Formula; Symmetry; System; Functional; Remark; Result
TaAl3; I4/mmm; D022 structure, uniaxial tension along [100] at a constant hydrostatic tension of 2 GPa, all other stress components relaxed, stress and strain measured from the hydrostatic state; RPBE; -; "true stress at 1% tensile strain 1.92 GPa; true stress at 2.5% tensile strain 4.73 GPa; true stress at 5% tensile strain 9.11 GPa; true stress at 7.5% tensile strain 12.9 GPa; true stress at 10% tensile strain 16.0 GPa; true stress at 12.5% tensile strain 18.1 GPa"
InP; F-43m; lithium interstitial at the P-core Lomer edge dislocation, Burgers vector 1/2⟨110⟩, line along ⟨110⟩, glide plane (001), core structure: 5/7 ring, one defect per 16.7 Å of line; HSE06 on r2SCAN geometries; "not checked against measurements; the crystal between the cell's cores is strongly sheared"; "stable q (core site, EF − EV = Eg/2) 1 e; stable q (bulk site, EF − EV = Eg/2) 1 e"
monoclinic HfO2; P2_1/c; palladium substitutional on hafnium, charge -1, spin 1/2, about C1 symmetry, nucleus: O with 1 Pd at 1.97 Å and 2 Hf at 2.02 to 2.11 Å, 1.97 Å from the atom with the most spin; r2SCAN on HSE06 geometries; -; "quadrupolar coupling constant χ of oxygen-17 -5.94 MHz; N↑ − N↓ in the atom's Voronoi cell 0.019 electrons"
aqueous equilibrium [Ni(C2H3O2)2(H2O)3] + C2H3O2⁻ ⇌ [Ni(C2H3O2)3(H2O)3]⁻; -; ligand, in any protonation state: acetate; LC-ωPBE-D3(BJ)/SMD//B3LYP-D4 with no outer waters; "the same calculation in ωB97M-V/SMD missed its lab check; the method's mean absolute error on like measurements is 10.4 log units"; log10 of the stability constant at 25 °C 3.0
Ti2N; P4_2/mnm; bound He–vacancy pair, with the vacancy on the Ti site,, nearest neighbors of He: 3 N; RPBE on rescaled r2SCAN geometries; not checked against measurements; "interstitial He–vacancy binding energy without zero-point correction (positive = attractive) 1.91 eV; zero-point-corrected vacancy binding energy E_bind of interstitial He (ZPE from r2SCAN, positive when binding is favorable) 1.88 eV"
Y,Nb-codoped polar orthorhombic HfO2 (Pca2₁) with 6.25% Y and 6.25% Nb on the cation sites; -; 0% biaxially strained (001) film, disorder represented by a single Hf28Y2Nb2O64 SQS, concerted polarization flip, polar and spacer layers exchanging roles; r2SCAN+rVV10; -; "average relative displacement of anions and cations on polarization reversal 0.570 Å; Z* of an anion averaged over its travel -1.96 e"
lone Ni adatom at a step of Ag(100) whose edge runs along a close-packed row; -; -; r2SCAN+rVV10; "this method missed its lab check on metal adatoms; the adatom is metastable, as it's lower once it enters or rearranges the surface; functionals disagree on its spin"; ΔE_ads at the bottom of the step, from the free atom (negative for exothermic adsorption) -3.281 eV
C substituting for Si at the Σ11 (113)[1-10] symmetric tilt grain boundary in fluorite NiSi2; -; one solute atom per 0.72 nm²; r²SCAN; "not checked against measurements; the cut leaves faces that lie above the crystal's plain ones"; free-surface segregation energy from its most stable form, off the lattice sites beside an empty Si site, in bulk NiSi2 (negative if bound) (solute left where the cleavage finds it) -0.96 eV
clean (110) surface of GaP; -; "etch step (*F)(*PH)GaF2 → the surface without it + GaF3(g) (GaF3 leaving; once the site has reacted with 3 HF), lateral cell area of 1.25 nm²"; HSE06-D3(BJ)//r2SCAN+rVV10; not checked against measurements; "energy change of reaction through to fully separated products 2.15 eV; E_des of the gaseous product 2.10 eV"
the reaction W((CH3)3CN)2(N(CH3)2)2(g) + 5 chd(g) → W(s) + 5 cyclo[CH2CH2CH2CH2CHCH](g) + 2 CH3C(CH2)CH3(g) + 4 HCN(g); -; chd: 1,3-cyclohexadiene; ωB97M-V with measured sublimation enthalpies; this method missed its lab check; ΔH_rxn(298 K) 0.73 eV
W_Ni at the Σ5 (210)[001] STGB of CsCl-type NiAl; -; one impurity atom per 0.73 nm²; r²SCAN; "not checked against measurements; the host has moments that may be an artifact"; "Δ(2γ_int) per solute atom in the Rice-Wang model, solute at its most stable site on either fracture surface (negative = embrittling) -0.21 eV; ΔW_sep per unit area with the solute on its preferred fracture surface, at the most stable site -0.05 J m⁻²; surface segregation energy from a substitutional site in bulk NiAl, solute at its most stable site on either fracture surface (negative if bound) -0.57 eV"
Mo/o-Hf0.5Zr0.5O2/Mo stack in short circuit ((001)-oriented Pca2_1 film, (110)-oriented metal); -; 8 cation planes thick, ordered alloy, bcc Mo strained to fit the film, single domain, polarization counted from cubic fluorite, with In in place of all the outermost cations and 1/2 O removed for each outermost cation at its top interface, polarized toward the top interface; RPBE on r2SCAN+rVV10 geometries; "not checked against measurements; an interface reacted"; electric field in the film perpendicular to the interfaces (positive in the polarisation direction) 3.3 MV/cm